Computed values

reactant adduct in the vapor-phase protolysis step TiF4 + H2O2 → Ti(OOH)F3 + HF, singlet by ωB97X-D3(BJ) -> relative entropy at 298 K and 1 bar (vs. separated reactants) -138.6 J/(mol K), Hirshfeld group charge Q of the atoms originating from the first reactant -0.16 e
reactant-side complex on the gas-phase abstraction pathway from SiH3N(CH3)2 + Cl to SiH3N(CH2)(CH3) + HCl, doublet by ωB97X-D3(BJ) -> relative entropy at 298 K and 1 bar (vs. separated reactants) -121.0 J/(mol K), length of the extra nitrogen-chlorine bond connecting the two reaction partners 2.39 Å, N-Cl Mayer bond order (extra bond between the reactants) 0.41, length of the extra silicon-chlorine bond connecting the two reaction partners 2.95 Å, Si-Cl Mayer bond order (extra bond between the reactants) 0.14, Hirshfeld group charge Q of the atoms originating from the first reactant 0.26 e
reactant complex of the gas-phase protolysis Cu(acac)2 + N2H4 → Cu(NH2NH)(acac) + Hacac, doublet; Hacac: acetylacetone (enol), acac: acetylacetonate by ωB97X-D3(BJ) -> relative entropy at 298 K and 1 bar (vs. separated reactants) -143.4 J/(mol K), Hirshfeld group charge Q of the atoms originating from the first reactant -0.07 e, net spin population (α − β) on the first reactant moiety 1.00
reactant complex of the gas-phase protolysis WOCl4 + (CH3)3CNH2 → WO((CH3)3CNH)Cl3 + HCl, singlet by ωB97X-D3(BJ) -> relative entropy at 298 K and 1 bar (vs. separated reactants) -179.5 J/(mol K), Hirshfeld group charge Q of the atoms originating from the first reactant -0.16 e
reactant complex of the gas-phase ligand exchange Rh(MeCp)(chd) + AlH3 → RhH(chd) + AlH2(MeCp), singlet; chd: 1,3-cyclohexadiene by ωB97X-D3(BJ) -> relative entropy at 298 K and 1 bar (vs. separated reactants) -156.6 J/(mol K), length of the extra rhodium-aluminum bond connecting the two reaction partners 2.82 Å, Rh-Al Mayer bond order (extra bond between the reactants) 0.25, Hirshfeld group charge Q of the atoms originating from the first reactant 0.33 e
the reactant complex of the gas-phase reaction CH3C(O)OH + Si(CH3)(OSiH3)3 → CH4 + Si(OSiH3)3(OC(O)(CH3)), singlet; second reactant: a molecular model of a methyl; surface modeled: a low-k organosilicate by ωB97X-D3(BJ) -> relative entropy at 298 K and 1 bar (vs. separated reactants) -159.7 J/(mol K), Hirshfeld group charge Q of the atoms originating from the first reactant 0.01 e
reactant adduct in the vapor-phase protolysis step Pt(CH2CHCH2)2 + HCOOH → Pt(CH2CHCH2)(HCOO) + CH3CHCH2, singlet by ωB97X-D3(BJ) -> relative entropy at 298 K and 1 bar (vs. separated reactants) -138.1 J/(mol K), Hirshfeld group charge Q of the atoms originating from the first reactant 0.07 e
the reactant complex of the gas-phase protolysis RhCl(PF3)2 + HCOOH → Rh(HCOO)(PF3)2 + HCl, singlet by ωB97X-D3(BJ) -> relative entropy at 298 K and 1 bar (vs. separated reactants) -180.0 J/(mol K), Hirshfeld group charge Q of the atoms originating from the first reactant -0.08 e